r2SCAN run on Mg₃Pt₂Zn₂ (C2/m) (remark: elastically unstable) finished: C46 = 42.4 GPa
r²SCAN+rVV10 run on C14H12CoN8 (P-1) finished: energy separation between the spin-up and spin-down valence band maxima = 0.08 eV, fully spin-polarised energy range at the bottom of the conduction band = 0.47 eV